Computed values

Formula; Symmetry; Case; experiment; Theory; Remark; Result
TaWMo2; P2/m; +2% biaxial strain in the (001) plane, other dimensions held; -; RPBE; -; "D(E) averaged from about 0.2 eV below to about 0.2 eV above EF 0.436 states/eV per atom; average band velocity magnitude at EF 6.871 10⁵ m/s; E(ε) − E(0) 23.07 meV/atom; mean in-plane stress (negative in compression) 10.38 GPa"
AuAg; #194; -; -; vdW-DF; -; D(E) averaged from about 0.2 eV below to about 0.2 eV above EF 0.260 states/eV per atom
cadmium germanium nitride; #156; (0001) plane strained biaxially by +1%; -; rSCAN; -; D(E) averaged from about 0.2 eV below to about 0.2 eV above EF 0.121 states/eV per atom
Cu₂NiAg; #216; at a pressure of 10 GPa; -; PBE; -; "D(E) averaged from about 0.2 eV below to about 0.2 eV above EF 0.425 states/eV per atom; average band velocity magnitude at EF 6.090 10⁵ m/s"
PdCu5Sn2; Pm; -; -; LAK; -; D(E) averaged from about 0.2 eV below to about 0.2 eV above EF 0.286 states/eV per atom
BaLaFe₂O₆; #225; ↑↓↑↓ spin stacking of (111) planes; -; LAK; -; "D(E) averaged from about 0.2 eV below to about 0.2 eV above EF 0.322 states/eV per atom; maximum site-projected spin moment 3.686 μB"
Ti₃Hf₂C₂N₃; #139; (001) plane strained biaxially by +0.8%; -; PBE; -; "D(E) averaged from about 0.2 eV below to about 0.2 eV above EF 0.367 states/eV per atom; E(ε) − E(0) 2.247 meV/atom; mean in-plane stress (negative in compression) 4.312 GPa"
YTi2S4I; P4/mmm; -; -; PBE; -; D(E) averaged from about 0.2 eV below to about 0.2 eV above EF 0.550 states/eV per atom
CaSnSe₂Te; -; nanosheet; -; rev-vdW-DF2; -; D(E) averaged from about 0.2 eV below to about 0.2 eV above EF 0.879 states/eV per atom
ZrW2N3; I4/mmm; -; -; r²SCAN; -; D(E) averaged from about 0.2 eV below to about 0.2 eV above EF 0.469 states/eV per atom
GaSi₂; #164; lattice fixed to that of GaAl₂; -; WC; -; D(E) averaged from about 0.2 eV below to about 0.2 eV above EF 0.423 states/eV per atom
Ti₂W₂VN₅; #107; lattice fixed to that of Ti₂Nb₂VN₅; -; RPBE; -; D(E) averaged from about 0.2 eV below to about 0.2 eV above EF 0.507 states/eV per atom
In₂NSb; #8; uniaxial strain ∥ [100]: -1.2%; -; PBEsol; doubtful: the average over energy may be far from the value at the Fermi level itself, and can even change the other way; D(E) averaged from about 0.2 eV below to about 0.2 eV above EF 0.186 states/eV per atom
L1₁-ordered PtCu; -; -; -; LDA; -; "D(E) averaged from about 0.2 eV below to about 0.2 eV above EF 0.435 states/eV per atom; average band velocity magnitude at EF 7.272 10⁵ m/s"
metallic silver; #225; -; shear modulus = 30.3 GPa (293 K, isotropic aggregate), Young's modulus = 75.8 GPa (fcc), C11 = 119 GPa (single crystal), C12 = 93.4 GPa (single crystal, 293 K); PBE; -; "D(E) averaged from about 0.2 eV below to about 0.2 eV above EF 0.273 states/eV per atom; average band velocity magnitude at EF 14.03 10⁵ m/s; Hill-averaged shear modulus GH 28.93 GPa; E_Hill 78.64 GPa; c11 113.9 GPa; c12 82.71 GPa"
anti-CdI2-type CTa₂; -; -; -; PBEsol; -; "D(E) averaged from about 0.2 eV below to about 0.2 eV above EF 0.232 states/eV per atom; average band velocity magnitude at EF 4.467 10⁵ m/s; Hill-averaged shear modulus GH 148.3 GPa; E_Hill 376.8 GPa; c11 495.2 GPa; c12 170.4 GPa"